First-principles data

compound  method  remark  effective work function [eV]
CdMo deposited on HfO<sub>2</sub>  DFT (r2SCAN)  a learned potential made the glass; this method failed a lab check: effective work function on HfO₂  3.817